GLLB-SC predicts that zinc-blende ZnTe has a conduction-band effective mass of 0.10 mₑ. Experiment gives it an electron mass of 0.122 m_e (cubic).

LDA gives SnBi₂Se₄ (space group Cmme, orthorhombic) (remark: doubtful: it includes the strain energy of another functional's geometry) a ΔH_f of -0.29 eV per atom.

PBE+D3(BJ) predicts that wurtzite GaAs (space group P6₃mc, hexagonal) has a lowest optical phonon frequency at Γ (imaginary shown as negative) of 52.08 1/cm.

GGA-PBE predicts that hexagonal diamond Sn (space group P6₃/mmc, hexagonal) has a density of states within about 0.2 eV of the Fermi energy of 0.050 states/eV per atom.